DFT results

## Co1 Pd2 Sc4 Zn1 (R-3m)
mBEEF results
ΔHf: -0.68 eV atom⁻¹

## ordered Zr2Te2.5S0.5 (C2/m)
BEEF-vdW results
remark: doubtful
DOS near EF (about ±0.2 eV): 0.371 states/eV per atom

## Co2 Ga2 Ge1 (P-3m1), +2% biaxial strain in (0001), no Poisson relaxation
LDA results
theoretical band gap: 0.00 eV

## Ga6 O12 S1 Sr4 (I-43m), under biaxial strain of +2.25% in the (001) plane
r2SCAN results
strain energy Es: 4.023 meV per atom
mean in-plane normal stress in the tension-positive convention: 1.623 GPa

## Sc4FeZn (P4/mmm), on the lattice of Ti4FeZn
PBEsol results
average distance from each atom to its closest neighbor: 2.565 Å
mean first-shell distance at the Sc site: 2.817 Å

## In1 Mn1 Y1 (C2/m)
PBEsol results
DOS near EF (about ±0.2 eV): 0.662 states/eV per atom
Hill-averaged shear modulus GH: 38.08 GPa
polycrystalline Young's modulus (Hill): 99.36 GPa
Poisson's ratio (Hill): 0.305
vL (polycrystal): 4.412 km/s
transverse wave speed cT in a polycrystalline solid: 2.339 km/s

## Hg2 S7 Zn5 (I-4m2), under biaxial strain of -3% in the (001) plane
PBEsol results
mean atomic volume: 20.3 Å3/atom

## Li2KICl2 (I-42m)
AM05 results
remark: doubtful
hole eff. mass (directional harmonic avg.): 2.208 m0

## ordered In0.25Al0.75P (Amm2)
PBEsol results
static k value: 11.3

## In3 Sb6 Sc2 Y1 (P3m1)
LDA results
ΔHf: -0.44 eV atom⁻¹

## Cu4 Ir1 Pt5 (P4/mmm)
r2SCAN results
ρ_calc: 17.20 g/cc
average distance from each atom to its closest neighbor: 2.653 Å
lattice constant a: 2.744 Å
unit-cell edge length c: 18.23 Å
avg. NN distance at the Ir site (12 neighbors): 2.737 Å

## HfSn3S6Se2 (C2), on the lattice of TiSn3S6Se2
PBEsol results
average distance from each atom to its closest neighbor: 2.549 Å
avg. NN distance at the Hf site (6 neighbors): 2.582 Å

## Cr2 Ir1 O8 P1 (Cmmm)
PBEsol results
mean atomic volume: 9.2 Å3/atom

## Cl10 H6 Pb4 Si4 (P-1)
rVV10 results
remark: doubtful
hole eff. mass (directional harmonic avg.): 4.520 m0

## Cd1 Se1 (I-43m)
evGW0@r2SCAN results
theoretical lowest direct bandgap: 2.199 eV
median optical transition energy E_med: 6.034 eV
expt.: Cd1 Se1 (P63mc): band gap 1.8 eV (295 K)

## ZrRuCoGa (F-43m)
PET-OMat-S (machine-learned potential) results
lowest zone-center optical phonon frequency (negative if imaginary): 181.2 1/cm